First-principles data

| formula | space group | system | functional | result |
|---|---|---|---|---|
| CaMg<sub>5</sub>Se<sub>6</sub> | C2/m, no. 12 | -0.8% biaxial strain in the (100) plane | HSEsol | calculated direct gap E<sub>g</sub>,dir 3.357 eV |
| Mg2CdSn2S5 | R3m | - | GW (G0W0 from HSE06) | calculated direct gap E<sub>g</sub>,dir 1.351 eV |
| Sn<sub>2</sub>HfSe<sub>5</sub>S | Cm, no. 8 | - | HSE06+D3(BJ) | calculated direct gap E<sub>g</sub>,dir 1.372 eV |
| RbKPb<sub>2</sub>P<sub>2</sub> | P3m1, no. 156 | on the lattice of RbKPb2As2 | LDA+SOC | calculated direct gap E<sub>g</sub>,dir 0.497 eV |
| MgZn<sub>4</sub>SSe<sub>4</sub> | R3m, no. 160 | -1.5% biaxial strain in the (10-10) plane | GW (G0W0 from r2SCAN) | calculated direct gap E<sub>g</sub>,dir 2.869 eV |
| C<sub>7</sub>H<sub>10</sub>O<sub>5</sub> | P2<sub>1</sub>, no. 4 | at 3 GPa | DD-r2SCANH | calculated direct gap E<sub>g</sub>,dir 8.735 eV |
| MgCd<sub>5</sub>ZnTe<sub>7</sub> | R3m, no. 160 | - | HSE06 | calculated direct gap E<sub>g</sub>,dir 1.647 eV |
| CdHgZn<sub>2</sub>Te<sub>4</sub> | Pm, no. 6 | -2.4% biaxial strain in the (001) plane | r2SCANh | calculated direct gap E<sub>g</sub>,dir 1.416 eV |
| GaSb<sub>2</sub>Se | C2/m, no. 12 | - | r2SCAN | calculated direct gap E<sub>g</sub>,dir 0.713 eV |
| gamma-Ge3N4 | Fd-3m | -0.8% biaxial strain in the (110) plane | HSE06 | calculated direct gap E<sub>g</sub>,dir 3.531 eV; median ħω of optical transitions 9.920 eV; E<sub>strain</sub> 2.567 meV atom⁻¹; average of the two in-plane principal stresses (tension taken as positive) -5.072 GPa |
| GeSn<sub>4</sub>S<sub>7</sub>Se<sub>3</sub> | P3m1, no. 156 | - | HSE06 | calculated direct gap E<sub>g</sub>,dir 1.309 eV |
| BaZrSe<sub>3</sub> | I4/mcm, no. 140 | - | r2SCAN | calculated direct gap E<sub>g</sub>,dir 1.081 eV |
| InZnI3 | C2/m | - | HSE06 | calculated direct gap E<sub>g</sub>,dir 3.390 eV |
| InAlSe<sub>3</sub> | Cmc2<sub>1</sub>, no. 36 | +3% biaxial strain in the (010) plane, other dimensions held | HLE17 | calculated direct gap E<sub>g</sub>,dir 1.411 eV |
| GaAl<sub>3</sub>P<sub>2</sub>As<sub>2</sub> | Amm2, no. 38 | -0.8% biaxial strain in the (010) plane | HISS | calculated direct gap E<sub>g</sub>,dir 2.351 eV |
| scheelite SrWO4 | I41/a | - | HSE06 | calculated direct gap E<sub>g</sub>,dir 6.087 eV |